{"compound": "ordered ReSe0.5Te1.5", "space_group": "No. 2", "method": "rVV10", "ΔH_f [eV atom⁻¹]": -0.08}
{"compound": "Al6CuPt", "space_group": "No. 47", "method": "rSCAN", "remark": "doubtful: it includes the strain energy of another functional's geometry", "ΔH_f [eV atom⁻¹]": -0.31}
{"compound": "InTlYRbI6", "space_group": "No. 146", "method": "PBEsol", "ΔH_f [eV atom⁻¹]": -1.25}
{"compound": "LaCO3F", "space_group": "No. 189", "method": "SevenNet-l3i5 (machine-learned potential)", "ΔH_f [eV atom⁻¹]": -2.75}
{"compound": "L12 SnPd3", "method": "PBEsol", "ΔH_f [eV atom⁻¹]": -0.54}
{"compound": "CuRhF6", "space_group": "P-31c", "method": "AM05", "remark": "doubtful: it includes the strain energy of another functional's geometry", "ΔH_f [eV atom⁻¹]": -1.47}
{"compound": "ZnIr3V2", "space_group": "No. 123", "method": "PBEsol", "ΔH_f [eV atom⁻¹]": -0.43}
{"compound": "AuYSi", "space_group": "No. 189", "method": "HSE06", "remark": "doubtful: it includes the strain energy of another functional's geometry", "ΔH_f [eV atom⁻¹]": -0.87}
{"compound": "In2Ir2La", "space_group": "No. 139", "method": "r2SCAN+SOC", "remark": "doubtful: it includes the strain energy of another functional's geometry", "ΔH_f [eV atom⁻¹]": -0.56}
{"compound": "PtSn2S6", "space_group": "No. 12", "method": "rev-vdW-DF2", "ΔH_f [eV atom⁻¹]": -0.52}
{"compound": "TaZr3Se7Te", "space_group": "No. 8", "system": "2D form, 1-layer-thick film", "method": "MS-B86bl", "remark": "doubtful: it includes the strain energy of another functional's geometry", "ΔH_f [eV atom⁻¹]": -1.13}
{"compound": "Al4Ga4Fe4Sc", "space_group": "No. 139", "method": "TM", "remark": "doubtful: it includes the strain energy of another functional's geometry", "ΔH_f [eV atom⁻¹]": -0.40}
{"compound": "NdIrSi3", "space_group": "I4mm", "method": "MACE-MPA-0 (machine-learned potential)", "ΔH_f [eV atom⁻¹]": -0.82}
{"compound": "ordered Hf1.5Ti0.5MoC2N", "space_group": "No. 5", "method": "HSE06", "ΔH_f [eV atom⁻¹]": -0.90}
{"compound": "BaZn2Al", "space_group": "R3m", "method": "HSE06", "remark": "doubtful: it includes the strain energy of another functional's geometry", "ΔH_f [eV atom⁻¹]": -0.18}
{"compound": "Sn2Au2PdSb2", "space_group": "No. 12", "method": "PET-OMAD-S (machine-learned potential)", "ΔH_f [eV atom⁻¹]": -0.25}
{"compound": "Ni3Pt2CoFe", "space_group": "No. 10", "method": "MACE-MPA-0 (machine-learned potential)", "ΔH_f [eV atom⁻¹]": 0.00}
{"compound": "Co8Ti3LiSi4", "space_group": "No. 221", "method": "PBEsol", "ΔH_f [eV atom⁻¹]": -0.69}
{"compound": "Ga6PtHf", "space_group": "No. 166", "method": "SevenNet-l3i5 (machine-learned potential)", "remark": "doubtful: it relaxed to a cell whose proportions differ from the given one's by over 8%", "ΔH_f [eV atom⁻¹]": -0.30}
{"compound": "WTaS4", "space_group": "No. 59", "method": "MS-PBEl", "remark": "doubtful: it includes the strain energy of another functional's geometry", "ΔH_f [eV atom⁻¹]": -0.82}
{"compound": "AgSCO3F3", "space_group": "R-3", "system": "sheet, 1 layer", "method": "SevenNet-l3i5+D3(BJ) (machine-learned potential)", "ΔH_f [eV atom⁻¹]": -1.24}
{"compound": "ordered Ba0.5Ca0.5As", "space_group": "No. 187", "method": "r2SCAN", "ΔH_f [eV atom⁻¹]": -1.30}
{"compound": "ZnCr4V5", "space_group": "No. 123", "method": "PBEsol", "ΔH_f [eV atom⁻¹]": -0.05}
{"compound": "ZnBaS2", "space_group": "No. 84", "method": "HSE06", "ΔH_f [eV atom⁻¹]": -1.52}
{"compound": "Al5CoRh4", "space_group": "No. 123", "method": "HSE06", "remark": "doubtful: it includes the strain energy of another functional's geometry", "ΔH_f [eV atom⁻¹]": -1.21}
{"compound": "V3C2", "space_group": "No. 127", "method": "r2SCAN", "ΔH_f [eV atom⁻¹]": -0.48}
{"compound": "Hf4Zr2TiN7", "space_group": "R3m", "method": "SCAN", "ΔH_f [eV atom⁻¹]": -1.97}
{"compound": "Pd7Mn3", "space_group": "No. 12", "method": "LDA", "remark": "not the ground state; doubtful: it includes the strain energy of another functional's geometry", "ΔH_f [eV atom⁻¹]": -0.08}
{"compound": "Bi2Mg6N", "space_group": "No. 225", "method": "LDA", "ΔH_f [eV atom⁻¹]": -0.47}
{"compound": "InGaSSe2", "space_group": "R3m", "method": "rev-vdW-DF2", "ΔH_f [eV atom⁻¹]": -0.59}
{"compound": "CaBa8Se3Te6", "space_group": "No. 157", "method": "MS1", "remark": "doubtful: it includes the strain energy of another functional's geometry", "ΔH_f [eV atom⁻¹]": -2.00}
{"compound": "AuWTa", "space_group": "No. 129", "method": "PBEsol", "ΔH_f [eV atom⁻¹]": -0.05}